Computed values

We ran r2SCAN (on a learned potential's structures, which DFT didn't relax again where its forces were small, with any size correction from that potential's own relaxations) on LiBF4 (I4_1/amd, tetragonal) (ion: Li, by: vacancy, directions: 1) and found that its Li vacancy migration barrier is 0.12 eV.